Hg2CdTe3 (#44) by r²SCAN+rVV10 -> bulk modulus 43 GPa
CuIrF6 (#148) by DFT-HSE06 -> computed least direct gap 2.08 eV, computed band gap with spin-orbit coupling 1.99 eV